Calculated properties

1. reaction Al(C2H5)2(dmap)* → Al(C2H5)2* + dmap* on Al/Cu-terminated θ-CuAl2(101), dmap: 1-dimethylamino-2-propoxide: optB88-vdW//rev-vdW-DF2 (remark: the same calculation in rev-vdW-DF2 missed its lab check) energy barrier for the surface reaction from the adsorbed initial state 0.69 eV, transition-state energy referenced to the vapor-phase reactant -1.04 eV
2. TaN(100) (cubic, clean, distorted), C atom (bonded to 3 H and N; one of 4 alike) of intact adsorbed W(NtBu)2(NMe2)2, at a coverage of 0.65/nm²: r²SCAN ΔSCF on r²SCAN+rVV10 geometries (remark: not checked against measurements; the thin slab distorts; the surface is metastable, as it has a lower form; the slab is probably too thin, so it may be 0.4 eV off; at best metastable, as a reacted form is lower; a bond of the surface opens) core-level C 1s binding-energy shift (relative to C bonded to 3 H and N in gaseous W(NtBu)2(NMe2)2, after adding the adsorbate-free surface's work function) -1.54 eV, initial-state part of the C 1s shift (relative to C bonded to 3 H and N in gaseous W(NtBu)2(NMe2)2, after adding the adsorbate-free surface's work function) 0.43 eV, final-state (screening) part of the C 1s shift (relative to C bonded to 3 H and N in gaseous W(NtBu)2(NMe2)2, after adding the adsorbate-free surface's work function) -1.97 eV
3. SiH2CH3 adsorbed on Cl-precovered (9.1 nm⁻²) Si-terminated NbSi2(10-12), 1.53 nm² of surface per periodic cell: RPBE//rev-vdW-DF2 (remark: the same calculation in rev-vdW-DF2 missed its lab check on clean surfaces; the surface itself rearranges; the layer rearranges into a higher form than its reference, and a lower one may exist; the layer has a lower arrangement that the search missed; the search may have missed a lower arrangement of the layer; may include a further rebuilding of the surface) formation energy w.r.t. CH4(g) + SiH4(g) + H2(g) 1.20 eV, ΔΔE_ads vs. clean surface (positive = weaker binding) 1.28 eV
4. S2W, W knock-on, 2H polytype, bonded to 6 S, 150-atom supercell at 0 K, r2SCAN+rVV10 lattice, recoil along [-1 0.73 0.27 -0.02], 55° off a bond direction, passing 0.8 Å from the W atom 3.1 Å ahead, single trajectory at 51.4 eV recoil: r²SCAN molecular dynamics (remark: an atom ends near the limit at which its site counts as vacant) number of surviving S vacancies 0.00, number of surviving W vacancies 1
5. surface reaction CH3CH(CH3)OH(ads) → CH3CH(CH2)OH(ads) + H(ads) on Ir(111) precovered with 1.9 ethylcyclopentadienyl groups per nm², 1.61 nm² of surface per periodic cell: rev-vdW-DF2 (remark: this method missed its lab check on clean surfaces' barriers) energy barrier for the surface reaction from the adsorbed initial state 0.86 eV
6. hydrogenated silicon-rich silicon nitride (SRN, a-SiN:H, H atomic fraction 13%) represented by Si52N56H16, one NH3 molecule, diffusion bottleneck in a single cell, its center 1.72 Å from the closest atom of the guest-free glass, closest contact d(N–Si) = 1.77 Å: transition-state theory on r²SCAN+rVV10 (remark: not checked against measurements; the glass is a bond-switching model; bonds of the glass change; may hold only below about 10^5 Pa; for the intact gas, which may also react with the glass; the gas reacts beyond the saddle; a lower path may be missing; uncertain by an order of magnitude or more; a real film may be far more permeable) cell-specific log10 permeability (mol/(m s Pa), dilute gas, T = 25 °C) -74.9
7. non-crystalline In-Ga oxide of metal composition In:Ga = 2:1, O atom (bonded to 4 In; 2.65 Å from the defect) at interstitial H (charge -1; as H on metal; nearest metals In at 1.8 Å, In at 1.9 Å, In at 2.9 Å, In at 3.0 Å and Ga at 3.7 Å): r2SCAN (remark: such values missed their lab check; a learned potential made the glass; usually not the lowest form at this charge) nuclear quadrupole coupling constant C_Q of ¹⁷O -2.08 MHz, asymmetry parameter η of the electric field gradient tensor 0.34
8. non-crystalline In-Ga oxide of metal composition In:Ga = 3:1, O atom (bonded to 4 In; 3.43 Å from the defect) at an O vacancy (charge +2; the missing O was bonded to 4 In; nearest metals In at 2.1 Å, In at 2.2 Å, In at 2.4 Å, In at 2.6 Å and In at 3.5 Å): HSE06 on r²SCAN geometries (remark: such values missed their lab check; a learned potential made the glass; the structure isn't a minimum in HSE06) nuclear quadrupole coupling constant C_Q of ¹⁷O -2.33 MHz
9. initially bare Si(111), with adatoms and rest atoms (2×2), after adsorbing 0.7 HCl per nm², 1.53 nm² cell: r²SCAN+rVV10 (remark: a rebuilt layer, which a real surface needn't reach; from a provisional projection) ⟨ICOHP⟩ of intact Si–Si back bonds, before modification, surface Si sites taking up 1 added Cl -5.01 eV, back-bond strength as mean ICOHP after modification, intact Si–Si bonds of surface Si bonded to 1 added Cl -5.42 eV
10. wurtzite AlN (P63mc), Mg on Al's site next to interstitial H, net spin 1 μB at charge -1 and 0 μB at charge -2: HSE06 + one-dimensional multiphonon theory (remark: one charge is never the lowest (negative U); the pair isn't bound at some charges; such values missed their lab check badly, and real capture can be far faster) direct nonradiative multiphonon electron capture cross section at T = 300 K, initial charge state -1 1.4e-18 cm², direct nonradiative multiphonon electron capture cross section at T = 150 K, initial charge state -1 2.1e-19 cm², direct nonradiative multiphonon electron capture cross section at T = 450 K, initial charge state -1 4.7e-18 cm², C_n (300 K, direct multiphonon capture, defect charge q = -1 before capture) 2.9e-11 cm³/s, local Arrhenius activation energy of the electron-capture cross-section σ_n at about 300 K, trap charge -1 before capture 0.08 eV
11. gas-phase dissociative ionization e⁻ + SbCl2(OtBu) → SbCl(OtBu)⁺ + Cl + 2 e⁻: CCSD(T)//ωB97X-D3(BJ) (remark: not checked against measurements) thermochemical onset at 0 K 10.83 eV
12. MgZnO2 (Pmc21) with Mo on 12.5% of the Zn sites (2.6×10²¹ cm⁻³), ordered alloy, periodic array of neutral dopants, at the undoped r2SCAN lattice, site symmetry m, no spin-orbit coupling: TASK on r²SCAN geometries (remark: not checked against measurements; the host is distorted throughout the cell; another form is close in energy, and other methods may prefer it; the valence band edge is ill-defined) ⟨E⟩ − E_VBM of the lowest majority-spin Mo d conduction-band level 3.82 eV, onset of the lowest majority-spin Mo d-derived states in the conduction band above the VBM 3.77 eV, top of the lowest Mo d level for majority spin inside the conduction band, VBM-referenced 3.86 eV, lowest majority-spin Mo d-level occupancy in the CB 0.0 %, localization on Mo of the lowest majority-spin Mo d level in the CB 72 %